Calculated properties

Q: What does optB88-vdW give for monoclinic SnSi₅ (space group P2/c)?
A: The hole conductivity effective mass (directional harmonic mean) is 0.190 m_0.